Simulation summary

Formula & Symmetry & Functional & Result & measured \\
\hline
bismuth oxide & P-3m1 & DFT (r2SCAN) & hull distance 104 meV atom⁻¹; cohesive energy 3.80 eV per atom; mass per unit volume 10.1 g cm⁻³; ΔEf with SOC -0.987 eV per atom & Bi2O3 (P21/c): cohesive energy = 3.61 eV per atom (heats of formation), formation enthalpy = -138 kcal/mol (298 K); Bi2O3 (α (bismite), P21/c): density = 9.371 g/cm³ (298 K, X-ray density) \\
La5RhTe4 & I4/mmm & r2SCAN+rVV10 & ε″ (interband, 3 eV) 7.0; ε″ (interband, 5 eV) 11 & - \\